First-principles data

Q: What does GGA-PBEsol give for In4AsSb3 (space group Pmm2)?
A: The average volume per atom is 33.0 A^3/atom.

Q: What does PET-OMat-S (machine-learned potential) give for the Ca-Sc-Rh compound CaScRh2 (space group P4/mmm)?
A: The average volume per atom is 18.4 A^3/atom.

Q: What does AM05 give for InSbO3 (space group R3m) (at a pressure of 1.5 GPa)?
A: The average volume per atom is 15.5 A^3/atom.

Task: estimate the HSE06+D3(BJ) result for ZrTe2 (space group R-3m) (at 3 GPa).
Answer: average volume per atom 27.0 A^3/atom

Q: What does r2SCAN+D3(BJ)-ATM give for Lu4Se3O4 (space group Amm2)?
A: The average volume per atom is 16.9 A^3/atom.

Task: estimate the PET-MAD-S 1.6 (machine-learned potential) result for AgCuZnSnTe4 (space group I-4).
Answer: average volume per atom 30.5 A^3/atom

Q: What does PET-OMAD-S (machine-learned potential) give for the Ag-Cu compound AgCu8 (space group I4/mmm)?
A: The average volume per atom is 12.0 A^3/atom.

Q: What does HSE06 hybrid DFT give for the Pt-Cu-Ni compound Pt2Cu5Ni (space group I4/mmm) ((100)-plane biaxial strain: -2%)?
A: The average volume per atom is 12.4 A^3/atom.

Task: estimate the SevenNet-0 (machine-learned potential) result for MnBeGeSiAs4 (space group I-4).
Answer: average volume per atom 20.6 A^3/atom

Task: estimate the GGA-PBEsol result for the Ni-Sn compound NiSn4 (space group I4/mmm).
Answer: average volume per atom 23.3 A^3/atom

Task: estimate the HSE06 hybrid DFT result for strontium gallium oxide (Sr3GaO) (space group Pm-3m).
Answer: average volume per atom 27.2 A^3/atom

Q: What does r2SCAN meta-GGA give for aluminum tungsten oxide (Al6WO12) (space group R-3) (at a pressure of 2 GPa)?
A: The average volume per atom is 9.0 A^3/atom.

Task: estimate the MACE-MPA-0 (machine-learned potential) result for Pb4STe3 (space group C2/m).
Answer: average volume per atom 33.3 A^3/atom

Q: What does DFT-LDA give for CdInSbSe (space group R3m)?
A: The average volume per atom is 30.8 A^3/atom.

Task: estimate the r2SCAN meta-GGA result for SrZn2GeP (space group I4mm).
Answer: average volume per atom 20.8 A^3/atom

Task: estimate the GGA-PBEsol result for CdHg3STe3 (space group Amm2) ((001)-plane biaxial strain: +1.6%).
Answer: average volume per atom 32.2 A^3/atom